Calculated properties

r2SCAN on r2SCAN+rVV10 geometries predicts that a free-standing (010) slab of polar orthorhombic (Pca21) ZrO$_{2}$ with 6 cation layers (polar c axis, coverage of 4 H$_{2}$O per 27 Å² on each face) (remark: not checked against measurements; some molecules are loosely bound and turn easily; sensitive to the arrangement of H) has an absolute electrostatic potential energy difference between the vacuum regions on either side of the slab of 1.47 eV. LDA on r2SCAN+rVV10 geometries predicts that a vacuum-separated Hf$_{0.5}$Zr$_{0.5}$O$_{2}$ (-101) slab containing 8 cation layers and constructed from the monoclinic structure (space group P21/c) (Hf planes alternating with Zr planes, H$_{2}$O coverage: 4 per 35 Å² cell on each face) (remark: not checked against measurements; some molecules are loosely bound and turn easily; sensitive to the arrangement of H) has an absolute electrostatic potential energy difference between the vacuum regions on either side of the slab of 0.00 eV. HSE06 on r2SCAN+rVV10 geometries predicts that a vacuum-separated HfO$_{2}$ (100) slab containing 6 cation layers and constructed from the monoclinic structure (space group P21/c) (HF adsorbed on both faces, 2 per 27 Å² on each) (remark: not checked against measurements; sensitive to the arrangement of H) has an absolute electrostatic potential energy difference between the vacuum regions on either side of the slab of 0.00 eV and an ionization potential change ΔI compared with the bare slab (bulk valence band top to vacuum level, both faces averaged) of 0.11 eV. r2SCAN on r2SCAN+rVV10 geometries predicts that an isolated slab of 4 cation layers cleaved from bulk rutile TiO$_{2}$ (P42/mnm) along the (110) plane (2×1 supercell, 5 H$_{2}$O adsorbed on each surface per 38 Å² cell) (remark: not checked against measurements; some molecules are loosely bound and turn easily; sensitive to the arrangement of H) has an absolute electrostatic potential energy difference between the vacuum regions on either side of the slab of 0.00 eV.